DFT results

DFT-r2SCAN gives MoPd3 in I4/mmm a formation energy from the elements of -0.03 eV atom⁻¹.
DFT-PBEsol gives tetragonal HfCu in P4/nmm a DOS near E_F (about ±0.4 eV) of 0.520 states/eV per atom and a max. Γ phonon freq. (computed cell) of 179.8 cm⁻¹.
BEEF-vdW gives orthorhombic ordered Sr₀.₅Ca₀.₅Pd₂Al in Pmm2 (superlattice with 1/1 periodicity) a DOS near E_F (about ±0.4 eV) of 0.381 states/eV per atom.
HSE06+D3 predicts that a 2D form of Sb₂SSe₂ (bilayer, 0° twist, Se atop S) has an ionisation energy of 5.53 eV.